Calculated properties

Q: What does r2SCAN+SOC give for substitutional Rh (Rh$_{Ag}$) in cubic Ag [No. 225] (sublattice concentration 1/27) (remark: doubtful)?
A: The density of states within about 0.4 eV of the Fermi level is 0.255 states/eV per atom.

Q: What does DFT-PBEsol give for a Cu-on-Ag substitution (Cu$_{Ag}$) in monoclinic Ag$_{4}$Zn [No. 12] (sublattice concentration 1/24)?
A: The density of states within about 0.4 eV of the Fermi level is 0.273 states/eV per atom.

Task: estimate the HSE12s result for Sb substituting for Bi in Nb5Bi [C2/m] (1 in 4).
Answer: density of states within about 0.4 eV of the Fermi level 0.609 states/eV per atom

Q: What does r2SCAN-L give for monoclinic Mg$_{2}$CuPt$_{11}$Ga$_{2}$ [No. 8] (far configuration)?
A: The density of states within about 0.4 eV of the Fermi level is 0.659 states/eV per atom.

Task: estimate the OFR2 result for a Pb-on-Ga substitution (Pb$_{Ga}$) in tetragonal TiNbMoGa [No. 99] (sublattice concentration 1/8).
Answer: density of states within about 0.4 eV of the Fermi level 0.528 states/eV per atom

Task: estimate the DFT-PBEsol result for a Si-on-C substitution (Si$_{C}$) in cubic Y$_{6}$In$_{2}$C [No. 225] (sublattice concentration 1/4).
Answer: density of states within about 0.4 eV of the Fermi level 0.689 states/eV per atom

Q: What does r2SCAN+D3(BJ) give for a Bi-on-Pt substitution (Bi$_{Pt}$) (site 4 of 4) in monoclinic VPt$_{4}$S$_{3}$Se$_{7}$ [No. 8] (12.5% Bi doping) (remark: doubtful: the cells may differ in a second way, such as a distortion that only some of them made, so their differences needn't come from the stated change)?
A: The density of states within about 0.4 eV of the Fermi level is 0.262 states/eV per atom, the spin polarisation near the Fermi level is 23.47 %, the net spin moment of the cell is 2.933 μB and the largest spin moment on one atom is 1.705 μB.

Task: estimate the HISS+SOC result for monoclinic ScNbFeSi$_{2}$ [No. 12].
Answer: density of states within about 0.4 eV of the Fermi level 0.441 states/eV per atom

Task: estimate the DFT (LDA) result for a Co-on-Cu substitution (Co$_{Cu}$) (5-fold site) in orthorhombic CaCu$_{2}$As$_{2}$ [No. 67] (sublattice concentration 1/12).
Answer: density of states within about 0.4 eV of the Fermi level 0.328 states/eV per atom

Task: estimate the DFT-HSE06 result for a neutral missing Ga atom (v$_{Ga}$) (site 3 of 3) in tetragonal MgLa$_{2}$Au$_{3}$Ga$_{4}$ [No. 115] (30-atom simulation cell).
Answer: density of states within about 0.4 eV of the Fermi level 0.418 states/eV per atom

Q: What does DFT-PBEsol give for a Sn-on-Sb substitution (Sn$_{Sb}$) in hexagonal Ti$_{6}$VSb$_{2}$ [No. 189] (sublattice concentration 1/6)?
A: The density of states within about 0.4 eV of the Fermi level is 1.029 states/eV per atom.

Q: What does DFT-HSE06 give for a W-on-Sb substitution (W$_{Sb}$) in enargite-type Cu$_{3}$SbS$_{4}$ (sublattice concentration 1/4)?
A: The density of states within about 0.4 eV of the Fermi level is 0.253 states/eV per atom.

Q: What does HISS+SOC give for Ge substituting for Al (next to 2 Ag and 10 Al) in Ag5Al6 [C2/m] (1 in 18)?
A: The density of states within about 0.4 eV of the Fermi level is 0.240 states/eV per atom.

Task: estimate the r2SCAN+D3(BJ)-ATM result for a neutral Pt-on-Ta antisite in TaRuPtPd [Pmmm] (32-atom cell).
Answer: density of states within about 0.4 eV of the Fermi level 0.773 states/eV per atom

Q: What does DFT-r2SCAN give for a Sc-on-Hf substitution (Sc$_{Hf}$) in tetragonal Hf$_{2}$TaRu [No. 123] (sublattice concentration 1/16)?
A: The density of states within about 0.4 eV of the Fermi level is 0.795 states/eV per atom.

Task: estimate the MS-PBEl result for W substituting for Ti (site 1 of 2) in D024 TiPt3 [P63/mmc] (1 in 8).
Answer: density of states within about 0.4 eV of the Fermi level 0.554 states/eV per atom